Computed values

* ZrHfBr2Cl6 (P1): PW91 (remark: doubtful: it includes the strain energy of another functional's geometry) energy of mixing from HfZrCl8 and HfZrBr8 in the P2 structure -0.311 meV/atom